Calculated properties

compound; symmetry; case; functional; remark; result
Pb₄GeTe₅; I4, tetragonal; (110) facet, slab thickness = 21.3 Å; HSEsol; -; ionization potential 4.8 eV
CoMn; P-3m1, trigonal; (10-10) facet, slab thickness = 4.2 Å; AM05; doubtful; computed bandgap energy 0.0 eV